| Compound | Symmetry | System | Theory | Longest distance from Li to its first shell of neighbours [Å] | Strain normal to the (100) plane [%] |
|---|---|---|---|---|---|
| orthorhombic AgNbZrLi | Pmm2 | -1% equibiaxial strain in (100) | GGA-PBE | 3.214 | 0.653 |